Calculated properties

Task: estimate the DFT (LDA) result for La4PTe3 [Pm-3m] (remark: doubtful).
Answer: alloy formation enthalpy from the Fm-3m parent compounds LaTe and LaP 41.42 meV atom⁻¹